Calculated properties

* hydroxylated monoclinic HfO$_{2}$ (-111) facet with 2.3 terminal OH and 2.3 μ-OH groups per nm², surface Hf atom (bonded to 6 O, and to Br of the adsorbate; 1.6 Å below the adsorbate-free surface's top heavy atom; one of 3 alike) beside reacted SiBr4 (split into Br3Si (on Hf and O) and Br (on Hf)), areal coverage of 0.76 per square nanometer: PBEsol ΔSCF on r2SCAN+rVV10 geometries (remark: its lab check passed, but had no case like this; other products may be lower; less sure for a transition metal in a compound) binding energy offset of the hafnium 4f7/2 photoemission peak from the substrate's own peak 0.25 eV